Calculated properties

monoclinic Dy3LaS6 (P2_1/m, monoclinic) was studied in r2SCAN shifted to the HSE06 gap (remark: 4f levels left out), where its computed absorption threshold measured from the band-gap energy equals 0.74 eV, its direct absorption onset at α = 10 μm⁻¹ equals 3.69 eV, its α at 589 nm (direct transitions only) equals 0.024 per μm and its ideal solar cell efficiency for a 0.5 μm thick absorber with direct absorption only equals 8.4 %.
Within r2SCAN, BiNi9TeS8 (P4/mmm) is found to have a log-log slope of magnetic moment versus volume of 13.0 and a K of 94.0 GPa.
Within r2SCAN, orthorhombic SnGa3 (Cmcm, orthorhombic) is found to have a Sn 5p PDOS per atom integrated over occupied states of 2.1 and a centre of gravity of the occupied Sn 5p states with respect to the Fermi energy of -3.57 eV.
Within HSE06, monoclinic HoRbSiSe4 (P2_1/m, monoclinic) (remark: 4f levels left out) is found to have a computed E_g (direct) of 2.93 eV.
Within r2SCAN+rVV10, monoclinic Sn6P2Se3S (C2/m, monoclinic) is found to have an ε_2^inter(0.5 eV) of 44, an ε_2^inter(0.75 eV) of 10, an ε_2^inter(1 eV) of 5.9, an ε_2^inter(1.25 eV) of 8.1, an ε_2^inter(1.5 eV) of 17 and an ε_2^inter(2 eV) of 43.
Within r2SCAN, Ti2NbC (C2/m) is found to have an intraband plasma frequency of 4.18 eV, a Fermi velocity v_F (rms) of 3.40 ×10⁵ m/s, an electrical resistivity times electron MFP of 10.4 ×10⁻¹⁶ Ω m², a smallest principal plasma frequency of 2.81 eV, a max. plasma freq. of 5.60 eV and a ρ_0λ along the best axis of 6.23 ×10⁻¹⁶ Ω m².
Within r2SCAN, tetragonal VCeAsO (P4/nmm, tetragonal) is found to have a total magnetic moment per atom of 0.0 μ_B/atom.
Within r2SCAN, trigonal Pt2V4CN (P-3m1, trigonal) is found to have a K of 244 GPa.
trigonal CoMgTeO6 (P312, trigonal) was studied in r2SCAN+U, where its average on-site plus induced spin moment μ_s per Co equals 1 Bohr magnetons.
Within r2SCAN+U, triclinic Pu3CoRb2O12 (P-1, triclinic) is found to have an E_form of -2.3 eV per atom.
rhombohedral Zn9Ti2Sc (R-3m, rhombohedral) was studied in r2SCAN, where its average net Bader charge per Sc atom equals 1.53 e, its average net Bader charge per Ti atom equals 1.15 e and its average net Bader charge per Zn atom equals -0.43 e.
Within r2SCAN+rVV10, orthorhombic CeCmBr6 (Amm2, orthorhombic) is found to have a V/N of 30 A^3/atom.